DFT results

formula, space group, case, method, remark, result
clean tungsten (110) surface, -, "reaction [CH3S]* + HfCp(NMe2)3 → NMe2* + [CH3S]Hf(C5H5)(NMe2)2 (HfCp(NMe2)3 = (cyclopentadienyl)tris(dimethylamido)hafnium) at a full inhibitor layer of methanethiol (bound by MeSH → CH3S* + ½ H2; 8.1 per nm²), less one molecule per cell,, 1.48 nm² cell", optB88-vdW//r2SCAN+rVV10, "not checked against measurements; from a constrained structure, not a true saddle; the reference layer relaxed to a lower form", transition-state energy relative to the separated reactants 4.66 eV; activation barrier from the adsorbed state 5.54 eV
an O dangling bond (backed by three Hf) near the interface of amorphous HfO2 on monolayer MoS2, -, 1.5 Å into the amorphous HfO2 from interface 2, HSE06+D3(BJ), one site in one model; the defect moves or rebonds away from this site, "net spin magnetic moment in charge state +1 0.00 μ_B; distance from the O atom to its nearest bonded neighbour, O, charge state +1 1.463 angstrom; atomic charge of O in the intrinsic atomic orbital basis, charge state +1 -0.45 e"
amorphous In-Ga-Zn oxide (In:Ga:Zn = 5:1:6), -, "O atom (bonded to 2 In and 2 Zn; 3.36 Å from the defect) at an O vacancy (charge +2; the missing O was bonded to 1 In and 3 Zn; nearest metals Zn at 1.8 Å, Zn at 2.4 Å, Zn at 2.5 Å, Zn at 2.9 Å and In at 3.2 Å)", r²SCAN, "not checked against measurements; a learned potential made the glass; without the cell's charged background, about 0.2 eV higher per unit of positive charge; with the core hole its sign may differ", "O 1s XPS binding energy shift (initial-state approximation) referenced to the mean of all O sites in the defect-free film -0.22 eV; O 1s binding energy shift without final-state effects, relative to the same atom in the absence of the defect -0.13 eV"
vitreous InGaZnO4, -, "reaction Ga-O + HF → Ga-F + H-O of one molecule with one Ga-O bond, at one 1.91 Å bond picked for a low transition state, with the attacked Ga bonded to 5 O, and the leaving O to 2 Ga and 1 In at angles of 104° and 105° to the bond", rev-vdW-DF2 on r2SCAN+rVV10 geometries, the same calculation in r2SCAN+rVV10 missed its lab check on reaction energies; a learned potential made the glass; other bonds change too; the search is unsure in glasses with a metal; the molecule falls apart with no barrier, "ΔrE relative to the infinitely separated molecule and glass, negative if exoergic -0.92 eV"
amorphous indium-zinc oxide (1:2 In:Zn), -, "Zn atom (bonded to 5 O; 2.82 Å from the defect) at interstitial H (charge -1; as H on metal; nearest metals Zn at 1.6 Å, In at 2.3 Å, In at 2.5 Å, Zn at 2.8 Å and In at 3.1 Å)", LAK on r2SCAN geometries, such values missed their lab check; a learned potential made the glass; the structure isn't a minimum in HSE06; usually not the lowest form at this charge; includes a lasting rearrangement of the glass, ⁶⁷Zn NQCC (C_Q) 13.5 MHz
Ru(0001) with a quarter monolayer of atomic oxygen adsorbed at hcp hollows in a (2×2) arrangement, -, "N atom (bonded to 2 C and Zr; one of 2 alike) of intact adsorbed ZrCp(NMe2)3, coverage 0.99 per nm²", r2SCAN on r2SCAN+rVV10 geometries, the hole is probably overscreened in this small cell, "Q_Bader of N (final state, incl. core-hole charge) -1.19 e; Bader electrons gained by the adsorbate upon core-hole creation (overestimates the charge transfer) 0.60"
K atom dissolved interstitially in amorphous Zn2SiO4, -, Fermi level at mid-gap, PBEsol on r2SCAN geometries, not checked against measurements; a learned potential made the glass, minimum-energy charge state q 1 e
the gas-phase reaction V(NtBu)Et3 → V(NtBu)Et2 + Et, -, -, CCSD(T)//PBE0-D3(BJ), -, "bond dissociation enthalpy, ΔH_298 224.0 kJ mol⁻¹"
anatase (TiO2)_8 containing 3 substitutional Hf at Ti positions, -, "one quasi-random cell, stress-free, space group P2, the ideal anatase cell's axes a ≤ b, single domain at 0 K and fixed strain", r2SCAN+rVV10 with PBEsol's Born charges and ε∞, this method missed its lab check, "large-signal permittivity along b over ±1 MV/cm 69.0; ΔPb at 1 MV/cm (stiffer polarity) 5.25 μC/cm²; energy-storage density W at E = 1 MV/cm (E ∥ b, stiffer polarity) 2.11 J/cm³; induced polarization ΔP at E = 1 MV/cm in the more polarizable sense of b 6.79 μC/cm²; Wst (1 MV/cm, E ∥ b, softer sense) 2.56 J/cm³"
2H-MoSe2, -, C at an interstitial site (C_{i}), r2SCAN+rVV10, the spin is unsure; a lower state may be missing, "number of unpaired electrons in the 0 charge state 0.0; number of unpaired electrons in the -1 charge state 1; number of unpaired electrons in the -2 charge state 0.0; C site-projected magnetic moment inside the PAW augmentation sphere, defect charge -1 0.02 μ_B"
Cl-terminated α-cristobalite SiO2(101) (4.9 Cl nm⁻²), -, "etch step (*O)3SiCl + HF(g) + H2O(g) → (*O)3SiF + HCl(g) + H2O(g) (HF replacing Cl, with H2O as the proton's relay), 1.63 nm² cell", HSE06-D3(BJ)//r2SCAN+rVV10 with a ωB97M-V cluster correction, not checked against measurements, energy change on co-adsorbing the two unreacted molecules (negative means bound) -0.71 eV; E_rxn (non-interacting products minus non-interacting reactants) -0.48 eV; energy of reaction from infinitely separated reactants to surface-bound products prior to desorption -1.02 eV; energy required to desorb both gaseous products 0.53 eV
ferroelectric orthorhombic HfO2, -, "F-on-O substitution (F_{O}), on the O site with 3 Hf neighbours at a mean 2.10 Å, net spin 1 μB at charge 0 and 0 μB at charge -1, in a metastable form at charge 0", r²SCAN, one charge is never the lowest (negative U), "generalized coordinate change ΔQ, charge states 0/-1 5.50 amu^½ Å; ΔR_max between charge states 0 and -1 0.47 angstrom"
hydrogenated amorphous carbon (a-C:H) with 36% H (modelled as C96H54), -, "one HF molecule, at one cell's lowest site, centred 2.6 Å from the nearest atom of the undisturbed glass, closest contact H to C 1.90 Å, at rest", r2SCAN+rVV10, the glass is a bond-switching model, q_Bader(molecule) -0.08 e; molecular bond length d 0.962 angstrom; maximum host-atom displacement 0.07 angstrom; glass strain energy 0.02 eV
"hydroxylated rutile SnO2(110), with 4.7 terminal OH and 4.7 bridging OH per nm², after adsorbing 4.7 HF per nm²", -, 1.29 nm² cell, r2SCAN+rVV10, sensitive to the slab's thickness, "avg. Bader partial charge prior to modification, surface Sn binding 1 added F 2.60 e; mean atoms-in-molecules (AIM) Bader charge after the modification for surface Sn having 1 added F in its coordination shell 2.66 e; dbb(Sn–O), mean over intact back bonds, before modification, surface Sn bonded to 1 added F 2.078 angstrom; post-modification average Sn–O back-bond distance (unbroken bonds) at surface Sn sites with 1 added F 2.067 angstrom"
splitting of surface-bound ZnF into adsorbed zinc and fluorine atoms on Ir(111), -, -, harmonic transition-state theory on r2SCAN+rVV10//rev-vdW-DF2, the same calculation in rev-vdW-DF2 missed its lab check on barriers, "decadic logarithm of the forward rate coefficient in s⁻¹ at 200 °C 2.1; decadic logarithm of the forward rate coefficient in s⁻¹ at 300 °C 3.7; decadic logarithm of the forward rate coefficient in s⁻¹ at 400 °C 4.9; common logarithm of the rate constant of the back reaction in s⁻¹ per site, at 300 °C and unit coverages 11.5"
NiAs-type CuSn, P63/mmc, r2SCAN structure, r2SCAN + Boltzmann transport with a constant mean free path, this method missed its lab check, "ordinary low-field Hall coefficient RH for B ∥ a at 295 K (negative for electrons) -0.400 ×10⁻¹⁰ m³/C; normal Hall coefficient at 295 K in a weak magnetic field parallel to c (negative for n-type conduction) -0.969 ×10⁻¹⁰ m³/C; ordinary Hall coefficient R0 in the weak-field limit at 295 K, averaged over directions (negative for electron-like carriers) -0.590 ×10⁻¹⁰ m³/C"
Σ13 (31-40)[0001] symmetric tilt grain boundary in hcp Hf, -, -, r²SCAN, not checked against measurements, ideal work of cleavage of the bulk crystal on the GB planes 4.11 J m-2
gaseous SnCl2(thf), -, name: dichloro(tetrahydrofuran)tin, ωB97X-D3(BJ), -, distance from the Sn centre to the nearest ligand Cl atom 2.383 angstrom; center-to-ligand d_max(Sn–Cl) 2.405 angstrom; Sn–O separation 2.313 angstrom; angle between two Sn–Cl bonds 97 degrees; smallest Cl–Sn–O valence angle 85 degrees; maximum Cl–Sn–O valence angle 89 degrees
the reaction CH3C* → CH2C* + H* on Al-terminated RuAl(100), -, -, harmonic transition-state theory on rev-vdW-DF2, this method missed its lab check on barriers, "decadic logarithm of the forward rate coefficient in s⁻¹ at 200 °C 6.6; decadic logarithm of the forward rate coefficient in s⁻¹ at 300 °C 7.7; decadic logarithm of the forward rate coefficient in s⁻¹ at 400 °C 8.5; common logarithm of the rate constant of the back reaction in s⁻¹ per site, at 300 °C and unit coverages 8.3"
an isolated pair of neutral Rh and Sb atoms, -, "lowest electronic state found, classical scattering by the repulsive part of the potential, Sb striking Rh at rest, by laboratory energy", scalar-relativistic r2SCAN, not checked against measurements, nuclear stopping cross section at 218 eV 576 eV Å²; nuclear stopping cross section at 655 eV 1130 eV Å²; nuclear stopping cross section at 2183 eV 2100 eV Å²; nuclear stopping cross section at 6550 eV 3450 eV Å²
the first transition state in the aqueous oxidation of the In-P bond of In(OH)2(H2O)-PH2 (a cluster model of InP) by HO2⁻, -, "3 further explicit waters, etchant at 1 mol/L, multistep oxidation; at this point: P-O forms, O-O breaks and 2 H transfers", ωB97M-V/SMD//B3LYP-D4, "probably too high, as this functional overestimates saddles with a long O-O bond", Wiberg bond order between the central In and the leaving P 0.78; charge of the central In in Knizia's intrinsic atomic orbital scheme 1.36 e; IAO atomic charge on the departing P atom -0.10 e
alpha-GeSe, -, Ga-on-Ge substitution (Ga_{Ge}), r2SCAN+rVV10, -, QTAIM charge of the Ga atom with the defect in the +1 charge state 1.02 e; QTAIM charge of the Ga atom with the defect in the 0 charge state 0.75 e; QTAIM charge of the Ga atom with the defect in the -1 charge state 0.55 e
orthorhombic Cu3Al, Pmmn, "free-standing (100) slab, 0.21 nm thick,, with the a axis shorter than b, 1 atomic layer", r²SCAN, not checked against measurements, E − E_bulk per atom at 0 K 0.933 eV atom⁻¹; (E − E_bulk)/A at 0 K (A the nominal surface area) 1.30 J m-2
"a-SiOC (9 at.% C, H-free, Si42C10O64 supercell)", -, "reaction Si-C + HF → Si-F + H-C of one molecule with one Si-C bond, at one 1.89 Å bond picked as typical, with the attacked Si bonded to 2 O and 2 C, and the leaving C to 4 Si at angles of 82°, 112° and 120° to the bond", transition-state theory on r2SCAN+rVV10, not checked against measurements; the glass is a bond-switching model; no tunnelling or back reaction, "decadic logarithm of the kinetic prefactor in s⁻¹ with the zero-point vibrational term at 25 °C 13.5; log10(k/s⁻¹) at 400 °C, with the molecule already next to the bond -4.1; log₁₀ k_eff (effective rate per bond in s⁻¹, equilibrium with 1 bar gas, 400 °C) -8.3; decadic logarithm of the kinetic prefactor in s⁻¹ with the zero-point vibrational term at 400 °C 12.4; log10(k/s⁻¹) at 900 °C, with the molecule already next to the bond 2.6; log₁₀ k_eff (effective rate per bond in s⁻¹, equilibrium with 1 bar gas, 900 °C) -2.3"